We ran r²SCAN on HSE06 geometries on B on Al's site next to interstitial N in wurtzite AlN (P63mc) (charge +1, spin 1, about Cs symmetry, nucleus: N with 4 Al at 1.84 to 1.87 Å, 2.64 Å from the atom with the most spin) (remark: the ground state is unsure; in a test radical the isotropic part was over 25% off the all-electron value) and found that its isotropic ¹⁴N hyperfine coupling a is 3.69 MHz and its axial ¹⁴N hyperfine coupling b (A∥ = a + 2b) is 1.32 MHz.

When C on the N site complexed with a missing N atom (CN–VN) in h-boron nitride (P6_3/mmc, No. 194) (at the measured lattice, charge +1, spin 1/2, about Cs symmetry, nucleus: N with 3 B at 1.44 to 1.45 Å, 2.58 Å from the atom with the most spin) is calculated with PBEsol on HSE06 geometries, the isotropic ¹⁴N hyperfine coupling a is 0.34 MHz, the axial ¹⁴N hyperfine coupling b (A∥ = a + 2b) is 1.63 MHz, the quadrupole coupling eQVzz/h of ¹⁴N is -0.37 MHz and the net spin on the atom (in its Voronoi cell) is 0.032 electrons.